Simulation summary

- hexagonal barium disilicide (BaSi2) (space group P6_3/mmc, #194): GGA-PBEsol ρλ along the c-axis 24.08 10⁻¹⁶ Ω m²
- tetragonal La2ZnO2 (space group I4/mmm, #139): r²SCAN (remark: doubtful) ρλ along the c-axis 69.18 10⁻¹⁶ Ω m²
- rhombohedral Y2Cu3Si (space group R-3m, #166): r²SCAN ρλ along the c-axis 12.18 10⁻¹⁶ Ω m²
- hexagonal GaSi5 (space group P-6m2, #187): r²SCAN ρλ along the c-axis 6.824 10⁻¹⁶ Ω m²
- YZnCuSi2 (space group I-4m2): r²SCAN ρλ along the c-axis 21.98 10⁻¹⁶ Ω m²
- tetragonal LaPt2Cu2 (space group P4/mmm, #123): r²SCAN ρλ along the c-axis 23.28 10⁻¹⁶ Ω m²
- ZnLaRu2Ge2 (space group P4mm), on the lattice of MgLaRu2Ge2: r²SCAN ρλ along the c-axis 32.63 10⁻¹⁶ Ω m²
- tetragonal La2NiInC (space group P4/mmm, #123): r²SCAN ρλ along the c-axis 12.44 10⁻¹⁶ Ω m²
- tetragonal La2CuO2 (space group I4/mmm, #139), lattice fixed to that of La2ZnO2: GGA-PBEsol ρλ along the c-axis 358.6 10⁻¹⁶ Ω m²
- tetragonal Ca2ZnY (space group P4mm, #99): r²SCAN (remark: doubtful) ρλ along the c-axis 15.26 10⁻¹⁶ Ω m²
- tetragonal Pd2InAl (space group P4/mmm, #123): r²SCAN ρλ along the c-axis 11.52 10⁻¹⁶ Ω m²
- α-Ti (space group P63/mmc): r²SCAN ρλ along the c-axis 10.47 10⁻¹⁶ Ω m²
- hexagonal Zn2Sb (space group P6_3/mmc, #194): r²SCAN ρλ along the c-axis 6.939 10⁻¹⁶ Ω m²
- tetragonal BaAuGa2Si (space group I4mm, #107): r²SCAN ρλ along the c-axis 33.54 10⁻¹⁶ Ω m²
- hexagonal NiCo2SiGe (space group P-6m2, #187), P = 3 GPa: GGA-PBEsol ρλ along the c-axis 15.67 10⁻¹⁶ Ω m²
- tetragonal SrCa2Au3 (space group P4/mmm, #123), lattice fixed to that of SrCa2Zn3: r²SCAN ρλ along the c-axis 12.53 10⁻¹⁶ Ω m²
- Sr2ScLaIr (space group P4/mmm): r²SCAN ρλ along the c-axis 32.10 10⁻¹⁶ Ω m²
- trigonal Mg2Pd (space group P-3m1, #164): r²SCAN ρλ along the c-axis 10.11 10⁻¹⁶ Ω m²
- tetragonal CuPdAs (space group P4/nmm, #129): r²SCAN ρλ along the c-axis 11.18 10⁻¹⁶ Ω m²
- Y3RuNi2 (space group P4/mmm), on the lattice of Y3RuAu2: GGA-PBEsol ρλ along the c-axis 10.94 10⁻¹⁶ Ω m²
- tetragonal MoGeAs (space group P4/nmm, #129): GGA-PBEsol ρλ along the c-axis 15.99 10⁻¹⁶ Ω m²
- tetragonal PtAu (space group P4/mmm, #123), (1+1) SL: v2-sregTM ρλ along the c-axis 9.715 10⁻¹⁶ Ω m²
- LaGe2Al2 (space group I4/mmm): GGA-PBEsol ρλ along the c-axis 7.279 10⁻¹⁶ Ω m²
- MgYCu2Ga2 (space group P-3m1): r²SCAN ρλ along the c-axis 15.32 10⁻¹⁶ Ω m²